Simulation summary

| formula | symmetry | functional | magnetic moment per atom [μ_B/atom] |
|---|---|---|---|
| Nb$_{2}$CuO$_{6}$ | C2/c, No. 15 | HSE06 | 0.00 |
| Sn$_{2}$Zr$_{2}$SbTe | P4/nmm, No. 129 | r²SCAN+rVV10 | 0.00 |
| KBa7Bi2SbTe3 | P21/m | r²SCAN+rVV10 | 0.00 |
| Al$_{17}$Co$_{4}$Ba$_{3}$ | Cmmm, No. 65 | r²SCAN | 0.00 |
| V$_{5}$Zn$_{6}$Li$_{6}$SbO$_{24}$ | P1, No. 1 | r²SCAN | 0.00 |
| Al$_{8}$BeZn$_{3}$O$_{16}$ | P$\bar{4}$m2, No. 115 | r²SCAN | 0.00 |
| ScZn$_{2}$CuO$_{4}$ | P$\bar{3}$m1, No. 164 | r²SCAN+rVV10 | 0.00 |
| V$_{4}$S$_{5}$ | C2/m, No. 12 | r²SCAN | 0.00 |